DFT results

| Compound | Space group | System | Method | Remark | Result |
|---|---|---|---|---|---|
| ordered Mg0.5Zn0.5Te | P-31m, #162 | - | r²SCAN | doubtful: the cell and its end members may not have kept one structure | mixing energy relative to MgTe and ZnTe in the P63/mmc structure 21.60 meV/atom |
| Cu3PS4 | P-43m | on the lattice of Cu3PSe4 | r²SCAN | - | average nearest-neighbour interatomic distance 2.274 angstrom; ⟨d⟩ from the S site to its 4 NNs 2.375 angstrom |